First-principles data

r2SCAN meta-GGA run on tetragonal Al₃PSb₂ [I4̄m2], (110) plane strained biaxially by -1% finished: volume per atom = 25.9 Å³/atom